With r²SCAN on r²SCAN+rVV10 geometries, we obtain for a surface Ir atom (bonded to 9 Ir, and to C of the adsorbate; 1.0 Å below the adsorbate-free surface's top heavy atom) beside reacted W(CO)6 (split into C4O4W (on Ir and O) and 2 × CO (on Ir)) on Ir(111), with a quarter layer of O in fcc hollows (2×2) (coverage 0.98 per nm²) (remark: other products may be lower) a ground-state q_Bader(Ir) of -0.03 e and an Ir Bader charge (core-hole state, incl. hole charge) of -0.17 e.